DFT results

1. MnNbSi2 (P21), (001) surface, 4.8 Å film: PBEsol (remark: doubtful) electronic density of states near the Fermi level (within about 0.2 eV) 0.648 states/eV per atom